DFT results

r2SCAN predicts that Zn$_{3}$MgS$_{4}$ [P-4m2] has a mean atomic volume of 20 Å3/atom. r²SCAN+rVV10 gives Mo$_{2}$S$_{7}$ [P3] a mean atomic volume of 20 Å3/atom. HSE06 predicts that Cu$_{2}$LaO$_{4}$ [C2/c] has a mean atomic volume of 12 Å3/atom. r2SCAN gives Cu$_{3}$RuMnAs [P2$_{1}$/m] a mean atomic volume of 14 Å3/atom. r2SCAN predicts that Zr$_{3}$ScN$_{5}$ [P2$_{1}$/m] (NM calculation) has a mean atomic volume of 13 Å3/atom. r2SCAN predicts that HfBa$_{3}$O$_{5}$ [Amm2] has a mean atomic volume of 18 Å3/atom. r²SCAN+rVV10 predicts that AuSbF2 [C2] has a mean atomic volume of 17 Å3/atom. r2SCAN predicts that V2RuAg [I4/mmm] has a mean atomic volume of 14 Å3/atom.